First-principles data

| crystal | case | method | total net spin on gold atoms [electrons] | total net spin on carbon atoms [electrons] | total net spin on silicon atoms [electrons] |
|---|---|---|---|---|---|
| 4H-SiC | interstitial Au atom (Au_i), 4H polytype, charge state +2, S = 1/2, approximately Cs symmetry | DD-PBE0 on HSE06 geometries | 0.16 | 0.73 | 0.10 |